Calculated properties

Q: What does HSE give for Ga substituting for Hg (Ga_Hg) in CdHgSTe in I2₁2₁2₁ (1 of 8 replaced) (remark: doubtful: it includes the strain energy of another functional's geometry)?
A: The substitutional energy is 0.08 eV.

Task: estimate the GGA-PBEsol result for the (110) face of TiNb in P4/mmm (9.7 Å thick layer).
Answer: electronic DOS in a window of about ±0.2 eV centered on the Fermi energy 1.615 states/eV per atom

Task: estimate the mBEEF result for YbCr₂Si₂ in I4/mmm (remark: 4f levels left out).
Answer: computed VBM–CBM gap 0.00 eV

Q: What does HSE give for Al substituting for In (Al_In) (site 1 of 2) in monoclinic InVO₄ in C2/m (1 of 4 replaced)?
A: The substitutional energy is -2.86 eV.

Q: What does r²SCAN give for Ti₃TaW₄ in Cmm2?
A: The formation energy is 0.01 eV/atom.

Task: estimate the LDA result for a slab model of the (110) surface of AgBr (approximately 14 Å thick, with Rb on the outermost Ag sites).
Answer: computed VBM–CBM gap 1.25 eV

Q: What does LDA give for Ge substituting for Si (Ge_Si) in HfPtSi in Pnma (1 of 8 replaced) (remark: doubtful: it includes the strain energy of another functional's geometry)?
A: The substitutional energy is 0.59 eV.

Task: estimate the GGA-PBEsol result for La₂YIn₃Se₅S in P1 (remark: doubtful).
Answer: CBM effective mass 0.82 m₀

Q: What does optPBE-vdW give for In substituting for Sn in SnH2F2 in P21 (1 in 6)?
A: The net spin magnetic moment per cell is 1 μ_B.

Q: What does HSE12 give for the (110) face of LuNbO₄ in C2/m (11.3 Å thick layer)?
A: The electron affinity (EA) is 2.08 eV.

Q: What does HSE give for Hf₂ZrPdNiCuAl₃ in Pm?
A: The computed VBM–CBM gap is 0.00 eV.

Task: estimate the r²SCAN result for the (112̄0) face of BaGa in P6₃/mmc (8.4 Å thick layer).
Answer: average nearest-neighbor distance 2.976 angstrom, extent of the slab's atomic coordinates along the surface normal 5.651 angstrom and minimum distance between any two atoms 2.559 angstrom

Q: What does GGA-PBEsol give for rhombohedral CaUO₄?
A: The computed VBM–CBM gap is 2.27 eV.

Q: What does r²SCAN+D3(BJ)-ATM give for Y₃CuO in Cmcm (remark: doubtful: it includes the strain energy of another functional's geometry)?
A: The formation energy is -1.39 eV/atom.

Q: What does HSE give for the (101) face of Nb₅Te₄ in I4/m (13.7 Å thick layer)?
A: The computed VBM–CBM gap is 0.00 eV.

Task: estimate the GGA-PBEsol result for the (110) face of Co₅Pd in P4/mmm (5.4 Å thick layer) (remark: doubtful).
Answer: spin polarization near EF -72.60 %

Q: What does HISS give for Fe7GaAl4 in P-3m1?
A: The electronic DOS in a window of about ±0.4 eV centered on the Fermi energy is 0.244 states/eV per atom, the spin polarization near EF is -29.23 % and the largest on-site spin moment is 2.916 μ_B.

Task: estimate the r²SCAN result for Rb substituting for Ba (Rb_Ba) (4-fold site) in Ba₃YSb₃ in C2/c (1 of 12 replaced).
Answer: substitutional energy 1.82 eV

Q: What does GGA-PBEsol give for Zn2CdHg2Se2Te3 in Cm?
A: The atomic volume is 29.4 Å3/atom.

Q: What does MS-B86bl give for Zr₈CuNiGa₂ in P422?
A: The atomic volume is 19.5 Å3/atom.

Q: What does r²SCAN give for HfTiCu in P4/mmm?
A: The lattice parameter along the a axis is 3.064 angstrom and the lattice constant c is 10.79 angstrom.

Q: What does r²SCAN give for a neutral C vacancy (next to 3 Ge and 1 Si) in GeSi7C2 in R3m (30-atom cell)?
A: The average outward displacement of the defect's nearest neighbors is -0.184 angstrom and the maximum host-atom displacement Δr_max is 0.971 angstrom.

Q: What does GGA-PBEsol give for F substituting for O (F_O) (site 1 of 2) in La₆CN₂O₃ in C2/m (x_F = 11.1%)?
A: The electronic DOS in a window of about ±0.4 eV centered on the Fermi energy is 0.274 states/eV per atom.

Task: estimate the HSE result for the (112̄0) face of ZrFeSb in P6₃mc (8.6 Å thick layer).
Answer: net spin moment 0.74 μ_B/atom